Computed values

| Compound | Space group | System | Method | Remark | Result |
|---|---|---|---|---|---|
| CuSnO₂ | C2/m | -4.5% isotropic strain within the (010) plane | rVV10 | - | cell volume per atom 16.3 Å³/atom |
| TaTi₄S₆Se₄ | P3m1 | constrained to the TaSn₄S₆Se₄ lattice | rev-vdW-DF2 | - | density of states N(E) averaged over approximately EF ± 0.4 eV 0.614 states/eV per atom |
| KCdCl₂Br | P4/mmm | - | HSE06 hybrid DFT | - | ΔHf -1.46 eV/atom |
| Pb₂Sn₂HgS₅ | Cm | - | PET-OMat-S (machine-learned potential) | - | Hill-averaged shear modulus GH 17.60 GPa; Young's modulus (Voigt–Reuss–Hill average) 44.76 GPa; ν (Hill average) 0.271; longitudinal wave velocity of the polycrystalline aggregate 2.973 km/s; speed of sound (shear waves, polycrystal) 1.666 km/s; Debye temperature (elastic) 185.1 K |
| tetragonal CaTiO₃ perovskite | - | +1.5% [110] uniaxial strain | rigid-ion Morse (force field) | without LO-TO splitting | highest Γ-point phonon frequency 894 1/cm |
| LiSr2AuO4 | P4/mmm | +1% biaxial strain in the (001) plane | mBJ | - | CBM effective mass 1.43 m_e |
| Ni₇Si | Fm3̄m | -2.4% [111] uniaxial strain | r2SCAN meta-GGA | - | calculated VBM–CBM gap 0.00 eV |
| C₆H₂Al₂Cl₂O₄ | P1̄ | - | HSE06+D3 | - | cell volume per atom 12.9 Å³/atom |
| PdHF₆ | C2/m | -0.75% isotropic strain within the (001) plane | PBEsol+DMFT | - | largest paramagnetic-state d-shell local moment at long times 0.582 μB; highest instantaneous on-site magnetic moment of the d electrons 1.328 μB |
| Al2SbBi | R-3m | - | DFT (PBEsol) | - | density of states N(E) averaged over approximately EF ± 0.2 eV 0.513 states/eV per atom; mean Fermi speed 8.246 10⁵ m/s |
| Zr₄N₃ | C2/m | - | DFT (PBEsol) | - | Debye temperature (elastic) 556.8 K |
| FePd₄Pt₄ | C2/m | - | PBEsol+DMFT | - | largest paramagnetic-state d-shell local moment at long times 2.928 μB; highest instantaneous on-site magnetic moment of the d electrons 3.058 μB |
| TiIn₂AlO₆ | R3 | -1% isotropic strain within the (0001) plane | MACE-MPA-0 (machine-learned potential) | - | total energy per atom referenced to zero strain 2.295 meV/atom; mean biaxial stress (tension positive) -3.303 GPa |
| ZrRhPdCo | Pmmm | - | r2SCAN meta-GGA | - | total magnetic moment per atom 0.42 Bohr magnetons per atom |
| Ti₆W₅Al | Immm | +3% [100] uniaxial strain | PET-OMat-S (machine-learned potential) | - | cell volume per atom 16.2 Å³/atom |
| Na₂RuBr₆ | R3̄ | - | PBEsol+SOC | - | total magnetic moment per atom 0.22 Bohr magnetons per atom |
| SrCa₃Ir₂Ag₂N₂ | Pmna | - | DFT-LDA | - | density of states N(E) averaged over approximately EF ± 0.4 eV 0.382 states/eV per atom |
| MoCo5 | Cmmm | -1.5% biaxial strain in the (100) plane | BEEF-vdW | - | total magnetic moment per atom 0.84 Bohr magnetons per atom |
| IrTeBr | C2/m | - | rMS-RPBEl | - | direction-averaged hole mass mh (harmonic mean) 0.846 m_e |
| Co₅Cu₇ | Cmmm | - | SevenNet-l3i5 (machine-learned potential) | - | B0 199 GPa |
| LaFI₂ | R3m | - | vdW-DF3-opt1 | - | CBM effective mass 1.05 m_e |
| Ta₄VW | C2/m | - | DFT (PBEsol) | - | cell volume per atom 16.6 Å³/atom |
| BaZnGa₂Cd | I4̄m2 | - | DFT (PBEsol) | - | ΔHf -0.36 eV/atom |
| V5Te8 | C2/m | - | DFT (PBEsol) | - | cell parameter a 12.21 Å; unit-cell edge length b 7.690 Å; length of lattice vector c 8.824 Å; theoretical density 6.989 g cm⁻³; average nearest-neighbor distance ⟨dNN⟩ 2.658 Å; β (conventional cell) 133.0 ° |